Computed values

Crystal	Case	Theory	Remark	Result
amorphous HfO2 with 6.7 OH per nm²	reaction O-H* + HfCl4 → O-HfCl3* + HCl at a full inhibitor layer of phenylphosphonic acid (bound by PhPO3H2 + OH* → PC6H5O3* + H* + H2O; 3.3 per nm²), less one molecule per cell,, 1.19 nm² cell, gas at 10 Pa	transition-state theory on r2SCAN+rVV10	not checked against measurements; from a constrained structure, not a true saddle; one patch of a glass that a learned potential made; the true top may be higher; with estimated vibrations	log10 of the prefactor of the reaction from the adsorbed state in s⁻¹ (250 °C) 12.6; log10 of the rate constant of the reaction from the adsorbed state in s⁻¹ (250 °C) 1.6
a-SiO2 with a surface OH coverage of 4.1 per nm²	H2 adsorbed on a full inhibitor layer of butyl(dimethylamino)dimethylsilane (bound by SiMe2(nBu)(NMe2) + H* → SiC6H15* + C2H7N; 2.1 per nm²), surface cell area 1.45 nm²	rev-vdW-DF2//r2SCAN+rVV10	r2SCAN+rVV10 missed its lab check on layers' densities and losses; one patch of a glass that a learned potential made; the slab has a lower form	molecular adsorption energy (negative if bound) -0.02 eV
bare Ru(0001)	reaction Ru(tmm)(CO)3 → Ru(tmm)(CO)3* (between the inhibitors; Ru(tmm)(CO)3 = tricarbonyl(trimethylenemethane)ruthenium) at a full inhibitor layer of FC6H4NH2 (bound by FC6H4NH2 → C6H5NF* + ½ H2; 2.5 per nm²), less one molecule per cell,, 1.57 nm² cell	rev-vdW-DF2//r2SCAN+rVV10	not checked against measurements	reaction energy (from the separated reactants to the adsorbed products) -1.38 eV
a-Si3N4 with 4.3 NH2/nm² and 4.3 NH/nm²	reaction N-H* + Ru(EtCp)(NC4H4) → N-Ru(EtCp)* + pyrrole (Ru(EtCp)(NC4H4) = (ethylcyclopentadienyl)(pyrrolyl)ruthenium), A = 1.16 nm², P = 10 Pa	transition-state theory on optB88-vdW//r2SCAN+rVV10	r2SCAN+rVV10 missed its lab check on sticking probabilities; its edge-sharing tetrahedra may be unusually reactive; one patch of a glass that a learned potential made; the slab has a lower form	log10 of the reaction probability per collision (250 °C) -6.4
clean TiN (100) facet	MoCl5 adsorbed on a full inhibitor layer of pentanenitrile (bound by BuCN → C5H8N* + ½ H2; 2.8 per nm²), less one molecule per cell,, A = 1.78 nm², P = 10 Pa	transition-state theory on rev-vdW-DF2//r2SCAN+rVV10	not checked against measurements; its electronic state is in doubt; with estimated vibrations	log10 of the equilibrium fractional coverage by the intact molecule, ignoring reactions (400 °C) 0.0
a-Al2O3 with a surface OH coverage of 7.2 per nm²	MoCl5 adsorbed on a full inhibitor layer of trimethoxy(phenyl)silane (bound by SiPh(OMe)3 + H* → SiC8H11O2* + CH4O; 1.8 per nm²), less one molecule per cell,, surface cell area 1.11 nm²	transition-state theory on rev-vdW-DF2//r2SCAN+rVV10	not checked against measurements; one patch of a glass that a learned potential made; the slab has a lower form; with estimated vibrations	Arrhenius activation energy of molecular desorption (400 °C) 1.43 eV; log10 of the rate constant of molecular desorption in s⁻¹ (250 °C) 4.4; log10 of the rate constant of molecular desorption in s⁻¹ (400 °C) 7.5; log10 of the rate constant of molecular desorption in s⁻¹ (550 °C) 9.4
bare W(110)	dimethylbis(methylcyclopentadienyl)hafnium adsorbed on a full inhibitor layer of aniline (bound by aniline → C6H6N* + ½ H2; 2.7 per nm²), less one molecule per cell,, 1.48 nm² cell, gas at 10 Pa	transition-state theory on r2SCAN+rVV10	not checked against measurements; with estimated vibrations	log10 of the equilibrium fractional coverage by the intact molecule, ignoring reactions (250 °C) -3.9
bare Cu(111)	reaction C3H7O* + H2O → iPrOH + OH* at a full inhibitor layer of isopropanol (bound by iPrOH → C3H7O* + ½ H2; 3.4 per nm²), 1.48 nm² cell, gas at 10 Pa	transition-state theory on optB88-vdW//r2SCAN+rVV10	r2SCAN+rVV10 missed its lab check on layers' densities and losses	Arrhenius activation energy of the reaction from the adsorbed state (250 °C) 0.06 eV; log10 of the rate constant of the reaction from the adsorbed state in s⁻¹ (250 °C) 10.5; log10 of the reverse rate constant in s⁻¹ (250 °C) 12.5; Arrhenius activation energy of desorption of the gaseous product (250 °C) 0.80 eV; log10 of the rate constant of desorption of the gaseous product in s⁻¹ (250 °C) 9.8; log10 of the reaction probability per collision (250 °C) -3.9
OH/H-terminated Si(100)-(2×1) (one of each per dimer, all OH on the same side of the dimer row)	MoCl5 adsorbed on a full inhibitor layer of (dimethylamino)trimethylsilane (bound by SiMe3(NMe2) + H* → SiC3H9* + C2H7N; 3.4 per nm²), less one molecule per cell,, surface cell area 1.18 nm²	transition-state theory on HSE06-D3(BJ)//r2SCAN+rVV10	not checked against measurements; an electron may have moved between the precursor and the surface; its electronic state is in doubt; with estimated vibrations	Arrhenius activation energy of molecular desorption (400 °C) 1.00 eV; log10 of the rate constant of molecular desorption in s⁻¹ (250 °C) 6.7; log10 of the rate constant of molecular desorption in s⁻¹ (400 °C) 8.9; log10 of the rate constant of molecular desorption in s⁻¹ (550 °C) 10.2
clean Mo(110)	MoO2Cl2 adsorbed on a full inhibitor layer of phenylphosphonic acid (bound by PhPO3H2 → PC6H6O3* + ½ H2; 2.0 per nm²), surface cell area 1.54 nm²	rev-vdW-DF2//r2SCAN+rVV10	not checked against measurements	molecular adsorption energy (negative if bound) -2.06 eV